Simulation summary

* monoclinic ZrO$_2$ (space group P2$_1$/c), nearest-neighbor F$_{\mathrm{i}}$–Ti$_{\mathrm{Zr}}$ pair, charge -2, spin 1/2, about C1 symmetry, nucleus: Zr with 7 O at 2.08 to 2.25 Å, 3.39 Å from the atom with the most spin: r2SCAN on HSE06 geometries (remark: hardly checked against measurements for such a metal; the isotropic part lacks core polarization; in a test radical the isotropic part was over 25% off the all-electron value) axial ⁹¹Zr hyperfine coupling b (A∥ = a + 2b) 0.35 MHz
* HfZrO$_4$ (space group Pc), nearest-neighbor V$_{\mathrm{O}}$–La$_{\mathrm{Hf}}$ pair, polar orthorhombic phase, Hf and Zr in alternate (001) planes, charge -2, spin 1/2, on the O site with 2 Hf and 1 Zr at a mean 2.11 Å, about C1 symmetry, nucleus: Zr with 7 O at 2.00 to 2.29 Å, with the most spin: PBEsol on HSE06 geometries (remark: hardly checked against measurements for such a metal; the orbital term is left out, and may be large; the isotropic part lacks core polarization) axial ⁹¹Zr hyperfine coupling b (A∥ = a + 2b) -9.09 MHz